- (101) surface of α-cristobalite SiO₂ with 4.9 Q³ silanols/nm², band of the O-H stretch of weakly hydrogen-bonded OH bonded to Si (the lower in wavenumber of 2 such; one mode per cell) at the reacting site before the step Ge-O-H* + HfCl4 → Ge-O-HfCl3* + HCl (earlier: GeCl4 binds at O-H and loses Cl as HCl, then H2O replaces the grafted group's Cl with OH, releasing HCl (three times)), 1.6 nm² cell: r²SCAN+rVV10 (remark: such values missed their lab check in r2SCAN+rVV10) wave number (harmonic) 3694 cm-1, harmonic wavenumber after deuteration (H → D) 2691 cm-1